Calculated properties

When the gas-phase reaction TiH₃Br + H₂ → TiH₄ + HBr is calculated with collision-limit rate theory on ωB97M-V//ωB97X-D3(BJ) (remark: this method missed its lab check on rates; no saddle was found, and the real rate may be far lower), the log10 of an upper bound on the high-pressure-limit rate coefficient in cm³ molecule⁻¹ s⁻¹ at 100 °C is -36.0, the log10 of an upper bound on the high-pressure-limit rate coefficient in cm³ molecule⁻¹ s⁻¹ at 200 °C is -30.3, the log10 of an upper bound on the high-pressure-limit rate coefficient in cm³ molecule⁻¹ s⁻¹ at 300 °C is -26.5 and the log10 of an upper bound on the high-pressure-limit rate coefficient in cm³ molecule⁻¹ s⁻¹ at 400 °C is -23.9. When the band of the O-H stretch of OH bonded to Si (one mode per cell) at the reacting site after the step Ge-O-H* + HfCl4 → Ge-O-HfCl3* + HCl (earlier: GeCl4 binds at O-H and loses Cl as HCl, then H2O replaces the grafted group's Cl with OH, releasing HCl (three times)) on α-cristobalite SiO2(101) with 4.9 single silanols per nm² (1.6 nm² cell) is calculated with r²SCAN+rVV10 (remark: not checked against measurements; the product may have lower forms), the IIR per cell (E ⊥ surface) is 7.3 km/mol. We ran r2SCAN on interstitial H in amorphous Ga-Sn oxide (Ga:Sn = 1:1) (charge -1, as a hydroxyl whose O is bonded to Ga at 1.83 Å, Sn at 2.11 Å, with the next O 1.8 Å from H) (remark: a learned potential made the glass; this method's wavenumbers just missed their lab check) and found that its harmonic wavenumber of the O–H stretching mode is 3589 cm^-1, its d_O-H is 0.971 Å and its Bader charge of the hydrogen atom is 0.64 e. When the reaction H2O(g) + Cl* → OH* + HCl(g) (exchange with a surface group; the molecule's H atom bonds to the surface group's Cl atom, and the rest of the molecule stays on the surface) at a surface Ga atom on otherwise clean GaN(10-10) (a neighbouring N bears H, 1.32 nm² cell) is calculated with r²SCAN+rVV10 (remark: not checked against measurements), the E_ads before reaction (negative = bound) is -1.74 eV and the energy of reaction between isolated reactants and isolated products is 1.02 eV. When Ca-Ta co-doped m-HfO₂ (P21/c), 6.25 cat% Ca and 12.5 cat% Ta (stress-free, one quasi-random Hf26Ta4Ca2O64 cell) is calculated with r²SCAN+rVV10, the ⟨ε^S⟩, static relative permittivity is 18.1, the smallest eigenvalue of the static εr tensor at zero strain change is 14.7, the intermediate principal static κ at fixed strain is 19.0 and the maximum principal static dielectric constant, strain-clamped is 20.7. When the P–N complex (P_In–N_P) in zincblende indium phosphide (charge +1, spin 1/2, about C3v symmetry, nucleus: In with 1 N at 2.21 Å and 3 P at 2.56 to 2.58 Å, 2.21 Å from the atom with the most spin, mean of 3 alike) is calculated with HSE06 (remark: this charge is never the stable one; the isotropic part lacks core polarization), the ¹¹⁵In HFC tensor principal value closest to zero is -159 MHz, the intermediate-magnitude principal value of the ¹¹⁵In hyperfine tensor is -164 MHz and the largest-magnitude principal component of the indium-115 hyperfine interaction is -174 MHz. We ran r²SCAN+rVV10 on rev-vdW-DF2 geometries on an ordered monolayer of the aminosilane C15H36N2Si (O-H* + R-SiMe2(NMe2) → O-SiMe2R* + HNMe2, R = 11-aminoundecyl) on (0001) surface of β-Si₃N₄ with OH and NH coverages of 6.0 and 6.0 nm⁻² (2 molecules per nm², 1 per cell) (remark: not checked against measurements; the uncoated surface has a lower, rebuilt form) and found that its ΔE_rxn per molecule (vs uncoated surface + gas, negative if favourable) is -1.67 eV. We ran HSE06 on r²SCAN+rVV10 geometries on cerium-doped tetragonal-phase Hf₀.₅Zr₀.₅O₂ (P42/nmc), doping level 12.5% of cation sites (clamped to the polar phase's (001) plane at 0% biaxial strain, in its own lowest orientation, one quasi-random Hf14Zr14Ce4O64 cell) (remark: the same calculation in r2SCAN+rVV10 missed its lab check) and found that its energy referenced to the polar Pca21 film is 38.3 meV per formula unit. When the band of the Ga-O stretch of OH bonded to Ga (6 modes per cell) on GaAs(110) with OH and H coadsorbed one per site on all first-layer Ga and As atoms respectively (1.4 nm² cell) is calculated with r²SCAN+rVV10, the harmonic vibrational frequency of the band's lowest mode is 618 cm^-1 and the highest harmonic frequency in the band is 632 cm^-1. When Na on an interstitial site at the 90° Lomer dislocation in germanium (Fd-3m, #227) (Burgers vector 1/2⟨110⟩, line along ⟨110⟩, glide plane (001), core structure: 5/7 ring, one defect per 16.1 Å of line) is calculated with HSE06 on r²SCAN geometries (remark: the same calculation in r2SCAN missed its lab check in Si; an electronic state is unsure; the crystal between the cell's cores is strongly sheared), the Eb to the dislocation (Eb > 0 attractive), EF − E_VBM = 0.05 eV is 1.30 eV and the Eb to the dislocation (Eb > 0 attractive), EF − E_VBM = 0.14 eV is 1.30 eV. When an O atom (bonded to 3 In; 3.15 Å from the defect) at an O vacancy holding two H (charge 0; as two H on metals; the missing O was bonded to 1 In and 3 Zn; nearest metals In at 2.0 Å, Zn at 2.1 Å, Zn at 2.1 Å, Zn at 2.3 Å and In at 3.3 Å) in amorphous ternary oxide containing indium and zinc in a mole ratio of 1 to 3 is calculated with HSE06 on r²SCAN geometries (remark: such values missed their lab check; a learned potential made the glass), the ¹⁷O QCC (C_Q) is 5.05 MHz. When an O atom (bonded to 1 In and 3 Zn; 2.75 Å from the defect) at an O vacancy (charge 0; the missing O was bonded to 1 Ga and 3 Zn; nearest metals Ga at 1.6 Å, Zn at 1.6 Å, Zn at 2.1 Å, Zn at 2.4 Å and Ga at 3.4 Å) in amorphous In-Ga-Zn oxide (In:Ga:Zn = 1:3:6) is calculated with r2SCAN (remark: not checked against measurements; a learned potential made the glass; with the core hole its sign may differ), the O 1s BE shift (initial state only) vs. mean O BE of the defect-free film is 0.48 eV and the initial-state O 1s core-level binding energy shift relative to the same atom in the defect-free structure is 0.17 eV. When cleavage on the (-201) plane of Ga2O3 (C2/m) (β-gallia-type structure, axes b < c < a, β = 104°, cut between atomic planes 1.07 Å apart, with Ga outermost on both sides) is calculated with r2SCAN, the rigid decohesion energy at an opening of 0.15 Å is 0.205 J m-2, the rigid decohesion energy at an opening of 0.3 Å is 0.648 J m-2, the rigid decohesion energy at an opening of 0.45 Å is 1.172 J m-2, the rigid decohesion energy at an opening of 0.6 Å is 1.697 J m-2, the rigid decohesion energy at an opening of 0.8 Å is 2.340 J m-2 and the rigid decohesion energy at an opening of 1.05 Å is 3.014 J m-2. We ran HSE06 on Al_Hf in the Mo(110)/m-HfO₂(010)/Mo(110) stack (8.2 Å from the electrode's outer plane at interface 1, in the monoclinic HfO2, at a site bonded to 7 O, 9.4×10¹³ per cm²) (remark: one site in one model) and found that its q at EF of the electrode is -1 e, its electron transfer to the electrode from the defect (QTAIM/Bader), number of electrons is -0.25, its shortest bond distance from the Al atom, to a neighboring O is 1.830 Å and its Bader effective charge of the Al atom (negative = electrons gained) is 2.58 e. When the band of the N-C stretch of CH3 bonded to N (mixed with the C-C stretch of CH3 bonded to C; the lower in wavenumber of 2 such; 3 modes per cell) at the reacting site after the step Hf(NEtMe)4 → Hf(NEtMe)3* + NEtMe* on pristine Si(100) in the p(2×2) asymmetric-dimer structure (1.2 nm² cell) is calculated with PBEsol (remark: the product may have lower forms), the bond length averaged over the stretching bonds is 1.458 Å. We ran PBEsol on HSE06 geometries on C on O's site next to Ta on Zr's site in monoclinic ZrO2 (P21/c) (charge 0, spin 1/2, on the O site with 4 Zr at a mean 2.21 Å, about C1 symmetry, nucleus: Zr with 6 O at 2.04 to 2.31 Å and 1 C at 2.25 Å, 2.25 Å from the atom with the most spin) (remark: hardly checked against measurements for such a metal; this charge is never the stable one; the isotropic part lacks core polarization) and found that its anisotropic component (A∥ − A_iso)/2 of the ⁹¹Zr hyperfine tensor is -6.04 MHz. When a zero-bias MIM junction of FE Hf₀.₅Zr₀.₅O₂(001) (Pca2_1) with Mo(110) on both sides (8 cation planes thick, ordered alloy, bcc Mo strained to fit the film, abrupt single-domain model, polarization counted from cubic fluorite, with Ti in place of the metal of the electrode's first plane at its top interface, polarized toward the top interface) is calculated with r²SCAN+rVV10 (remark: not checked against measurements; a band edge is near the Fermi level in r2SCAN+rVV10, so carriers may spill into the film), the normal component of the electric field within the film (negative if directed against the polarisation) is -6.5 MV/cm. When a Re dopant on a Te site (Re_Te) in α-tellurium dioxide (P4₁2₁2, #92) is calculated with HSE06 (remark: this charge state isn't settled), the dNN(Re–O) at q = +3 is 1.68 Å, the displacement of Re from the lattice site in charge state +3 is 0.12 Å, the dNN(Re–O) at q = +2 is 1.68 Å, the displacement of Re from the lattice site in charge state +2 is 0.41 Å, the dNN(Re–O) at q = +1 is 1.74 Å and the displacement of Re from the lattice site in charge state +1 is 0.36 Å. When a zero-bias MIM junction of FE Hf₀.₅Zr₀.₅O₂(111) (Pca2_1) with Ru(0001) on both sides (6 cation planes thick, ordered alloy, hcp Ru strained to fit the film, abrupt single-domain model, polarization counted from cubic fluorite, with W in place of the metal of the electrode's first plane at its top interface, polarized away from the top interface) is calculated with PBEsol with a finer k-mesh on r²SCAN+rVV10 geometries (remark: the same calculation in HSE06 missed its lab check), the n-type SBH (polarization away from the interface) is 1.32 eV, the Φn (P pointing toward the interface) is 1.75 eV, the hole barrier height for polarization directed away from the interface is 2.68 eV and the EF − EV at the interface that the polarisation points towards is 2.25 eV. When an O atom (bonded to 3 Ga; 2.86 Å from the defect) at an O vacancy (charge +2; the missing O was bonded to 3 Ga; nearest metals Ga at 1.9 Å, Ga at 2.1 Å, Ga at 2.4 Å, Ga at 3.3 Å and Ga at 3.3 Å) in amorphous In-Ga-Zn-O (In:Ga:Zn = 1:3:2) is calculated with r2SCAN (remark: such values missed their lab check; a learned potential made the glass; includes a lasting rearrangement of the glass), the ¹⁷O QCC (C_Q) is 5.21 MHz and the η (EFG) is 0.40. We ran r2SCAN on a Zn atom (bonded to 4 O; 2.74 Å from the defect) at interstitial H (charge -1; as H on metal; nearest metals In at 1.8 Å, Ga at 2.2 Å, Zn at 2.6 Å, Zn at 2.7 Å and Ga at 2.9 Å) in amorphous In-Ga-Zn-O (In:Ga:Zn = 5:1:6) (remark: not checked against measurements; a learned potential made the glass; usually not the lowest form at this charge; without the cell's charged background, about 0.2 eV higher per unit of positive charge; with the core hole its sign may differ) and found that its Zn 1s BE shift (initial state only) vs. mean Zn BE of the defect-free film is 0.24 eV and its initial-state Zn 1s core-level binding energy shift relative to the same atom in the defect-free structure is 0.05 eV. When perovskite BaTiO₃:K,Ta with 1 K_Ba and 1 Ta_Ti per 8 formula units (one quasi-random cell, stress-free, space group Cm, pseudocubic axes a ≤ b ≤ c) is calculated with r²SCAN+rVV10 (remark: not checked against measurements), the a-axis length is 4.005 Å, the b-axis length is 4.005 Å, the lattice parameter c is 4.009 Å, the formula-unit volume is 64.30 Å^3, the mean octahedron–anion–octahedron bond angle is 172.9 deg and the maximum angular distortion of the unit cell from 90° is 0.2 deg. We ran rev-vdW-DF2 on the reaction Me-amd* → CH3CNCH3* + CH3N* on Al-terminated Ni2Al3(10-11) (Me-amd: N,N'-dimethylacetamidinate) (remark: not checked against measurements) and found that its ΔrE for separately adsorbed species is -0.53 eV. We ran HSE06 on a P dopant on a N site (P_N) in 2H-aluminum nitride (net spin 1 μB at charge +1 and 0 μB at charge 0) (remark: from an extrapolated curve; such barriers missed their lab check, and real ones can be far lower) and found that its classical hole-capture energy barrier from the crossing of the configuration-coordinate curves, initial charge 0 is 0.03 eV. When vanadium impurity atoms dissolved in nickel monoaluminide (Pm-3m, #221) (rich limits set by the pure elements or spontaneous vacancies, ignoring other compounds) is calculated with r2SCAN (remark: this method missed its lab check; this route is in doubt), the Ni-rich equilibrium activation enthalpy of diffusion via V_Ni, with its most stable site as the zero of energy is 5.30 eV and the Al-rich equilibrium activation enthalpy of diffusion via V_Ni, with its most stable site as the zero of energy is 2.78 eV. When gaseous AgCl(PH3) (name: chloro(phosphine)silver) is calculated with binary-encounter-Bethe (BEB) theory on G0W0 levels//ωB97X-D3(BJ) (remark: not checked against measurements), the total electron impact ionisation cross-section at 10 eV is 0.175 Å², the total electron impact ionisation cross-section at 12 eV is 1.14 Å², the total electron impact ionisation cross-section at 15 eV is 3.03 Å², the total electron impact ionisation cross-section at 20 eV is 6.28 Å², the total electron impact ionisation cross-section at 30 eV is 10.6 Å² and the total electron impact ionisation cross-section at 50 eV is 13.8 Å². We ran PBEsol on HSE06 geometries on the vacancy–Zn complex (Va_O–Zn_Sn) in tetragonal rutile tin dioxide (charge +1, spin 1/2, about Cs symmetry, nucleus: Sn with 6 O at 2.02 to 2.15 Å, 2.15 Å from the atom with the most spin) (remark: the isotropic part lacks core polarization) and found that its isotropic component of the tin-119 hyperfine tensor is 167 MHz and its A_dip(¹¹⁹Sn) (A∥ = A_iso + 2A_dip) is 3.70 MHz. When the reaction BH2* → BH* + H* on Rh(100) is calculated with RPBE//rev-vdW-DF2, the ETS − EIS, with the adsorbed reactant as initial state is 0.11 eV. When the vacancy–vacancy complex (Va_O–Va_Hf) in m-hafnia (on the O site with 3 Hf neighbours at a mean 2.08 Å, net spin 2 μB at charge +2 and 1 μB at charge +1) is calculated with HISS (remark: this method missed its lab check), the double donor level (2+/1+) above Ev is 1.12 eV and the double donor level (2+/1+) below Ec is 5.45 eV. When the gas-phase dissociative ionization e⁻ + VCl3(NEt2) → VCl2(NEt2)⁺ + Cl + 2 e⁻ is calculated with r²SCAN-D4//ωB97X-D3(BJ) (remark: not checked against measurements), the 0 K thermochemical threshold energy is 11.14 eV. When the gas-phase dissociative electron attachment e⁻ + AsH2(hmds) → AsH2 + hmds⁻ (hmds: bis(trimethylsilyl)amido) is calculated with ωB97M-V//ωB97X-D3(BJ) (remark: not checked against measurements), the 0 K thermochemical threshold energy is 0.30 eV. When a single O atom inserted into amorphous Ru₇₀Ta₃₀ (mean over cells, most stable site half filled in equilibrium with ideal triplet O2 gas) is calculated with PBEsol on rescaled r²SCAN geometries (remark: not checked against measurements; the glass itself settled at a site, which makes this unsure; a most stable site has a host atom moved to another place, and a lower one may have been missed; a learned potential made the glass), the log10 of the gas pressure in bar at 25 °C is -84.2, the log10 of the gas pressure in bar at 100 °C is -65.4 and the log10 of the gas pressure in bar at 400 °C is -32.3.